Computed values

Ca4Bi6O13 in Pm, no. 6, substitutional Na on the Ca site (Na_Ca), 1 in 8 by r2SCAN+D4 → total spin moment per cell 1 Bohr magnetons, largest atomic spin magnetic moment 0.221 Bohr magnetons
MgAg2GeSe4 in I-4, no. 82, substitutional Pb on the Ag site (Pb_Ag) (site 2 of 2), 1 in 8 by DFT-HSE06 → computed maximum bandgap in the neighbourhood of the Fermi energy 0.986 eV, computed HOMO-LUMO gap 0.000 eV
Nb3Mo3Al2C4 in P3m1, no. 156, neutral C-site vacancy (V_C) (site 4 of 4), 48-atom cell, from the pure elements by DFT-PBEsol → formation energy 0.05 eV
Zr2TaMoC4 in R3m, (11-20) surface, 4.8 Å film by HISS → computed bandgap 0.00 eV
BaAgSi (1 0 0) surface in Immm, no. 71, 6.7 Å film by HISS → near-Fermi-level density of states (DOS, window half-width ≈ 0.2 eV) 0.568 states/eV per atom
NaCrSe2 in R3m, no. 160 by r2SCAN+rVV10 → largest atomic spin magnetic moment 3.086 Bohr magnetons; vs experiment: NaCrSe2 (R-3m): ordered moment = 2.36 μB (for Cr, powder neutron diffraction)
hafnium triselenide in P21/m, no. 11, two-dimensional structure, 1 layer by HSE06+D3 → computed bandgap 1.19 eV; vs experiment: bulk HfSe3 (ZrSe3 type, P21/m): optical gap = 1.02 eV (diffuse reflectance spectroscopy)
Ir2Rh9Pt in P4/mmm, no. 123, neutral H in an interstitial position (H_i), 48-atom cell, from the pure elements by r2SCAN+SOC (remark: doubtful: it includes the strain energy of another functional's geometry) → formation energy 0.30 eV
HgZn2S2Te (1 0 0) surface in Imm2, no. 44, 8.0 Å film by DFT-HSE06 → computed bandgap 2.42 eV
lanthanum orthotantalate in Cmc21, no. 36, substitutional Co on the Ta site (Co_Ta), 1 in 4 by optB88-vdW → total spin moment per cell 2 Bohr magnetons, largest atomic spin magnetic moment 1.197 Bohr magnetons
BiTeO4 in P1, no. 1, substitutional Sb on the Bi site (Sb_Bi) (site 3 of 3), 1 in 8 by PET-OMat-S (machine-learned potential) → substitutional energy -0.05 eV
Ti3Mo2Zn (1 0 1) surface in P4/mmm, no. 123, 6.0 Å film by DFT-PBEsol → surface energy 2.50 J/m2
SrRh2Ga2 in P4/nmm, no. 129 by MACE-MPA-0 (machine-learned potential) → compression modulus 82 GPa
CrRu2 (10-10) surface in P63/mmc, no. 194, 14.2 Å film by DFT-PBEsol → near-Fermi-level density of states (DOS, window half-width ≈ 0.2 eV) 0.823 states/eV per atom, spin polarization around the Fermi energy 14.37 %, largest atomic spin magnetic moment 2.111 Bohr magnetons
In2HfSiO7 in Cm, Pb substituting for In, 1 in 6 by HSE12 → computed maximum bandgap in the neighbourhood of the Fermi energy 1.987 eV, computed HOMO-LUMO gap 1.502 eV, total spin moment per cell 1 Bohr magnetons, largest atomic spin magnetic moment 0.266 Bohr magnetons
Ti2MoCo6Ni3 in R3m, no. 160, neutral Mo on the Co site (Mo_Co) (next to 6 Co, 1 Mo, 2 Ni and 3 Ti), 36-atom cell by vdW-DF-cx → near-Fermi-level density of states (DOS, window half-width ≈ 0.4 eV) 1.013 states/eV per atom
RhPtPd4 (0 0 1) surface in C2/m, no. 12, 12.6 Å film by DFT-PBEsol → surface energy 2.39 J/m2
K2Na2ThO4 in C2/m, no. 12 by MACE-MPA-0 (machine-learned potential) → compression modulus 40 GPa
SrCaPdNiAs4 in P1 by MACE-MPA-0 (machine-learned potential) → enthalpy of mixing ΔH_mix from the Amm2 end members Sr2PdNiAs4 and Ca2PdNiAs4 2.461 meV per atom
PdCu4Zn5, (110) film, about 8 Å thick, with Mg for the outermost Zn by DFT-r2SCAN (remark: doubtful) → near-Fermi-level density of states (DOS, window half-width ≈ 0.2 eV) 0.366 states/eV per atom
Ta3Mn in P4/mmm, (110) surface, 4.4 Å film by HISS+SOC → near-Fermi-level density of states (DOS, window half-width ≈ 0.2 eV) 0.621 states/eV per atom
GdCuO3 in Pnma, no. 62 by DFT-r2SCAN → electron band mass 1.27 m0
ReOF2, substitutional Mn on the Re site (Mn_Re) in a sheet, 1 in 8 by DFT-r2SCAN → total spin moment per cell 0.000 Bohr magnetons, largest atomic spin magnetic moment 2.751 Bohr magnetons
Mn4GaAl, (100)-oriented film, about 8 Å thick ({110} on the underlying tetragonal axes) by DFT-PBEsol (remark: doubtful) → near-Fermi-level density of states (DOS, window half-width ≈ 0.2 eV) 0.742 states/eV per atom, spin polarization around the Fermi energy 5.30 %, largest atomic spin magnetic moment 1.530 Bohr magnetons
Hg3Zn3SeTe5 in Pm, no. 6 by r2SCAN+D3(BJ)-ATM+SOC → computed HOMO-LUMO gap 0.163 eV
MnFe2Ni3 in P4/mmm, no. 123, substitutional Cu on the Ni site (Cu_Ni) (site 3 of 4), 16.7% Cu by DFT-PBEsol → lattice parameter along the a axis 2.452 Å, unit cell dimension c 21.46 Å, average distance from the impurity site to the 12 nearest atoms 2.519 Å, change in cell volume per atom 0.914 %
SrCuTeF in P4/nmm, no. 129, substitutional Sb on the Te site (Sb_Te), 1 in 8 by DFT-HSE06 (remark: doubtful) → total spin moment per cell 1 Bohr magnetons
Mg4ZnGa (1 1 0) surface in P4/mmm, no. 123, 9.2 Å film by DFT-r2SCAN (remark: doubtful) → near-Fermi-level density of states (DOS, window half-width ≈ 0.2 eV) 0.312 states/eV per atom
Cd5SeTe4 (1 0 0) surface in I-4m2, no. 119, 4.5 Å film by DFT-PBEsol → CBM depth below vacuum 3.65 eV
LaCr4Se8 in R-3m by DFT-PBEsol → lattice parameter along the a axis 7.211 Å, unit cell dimension c 20.23 Å
Zr2Ge in I4/mmm, no. 139 by DFT-r2SCAN → formation energy -0.76 eV/atom
SrCa2Mg3O6 in C2/m, no. 12 by DFT-PBEsol → atomic volume 12.2 Å3/atom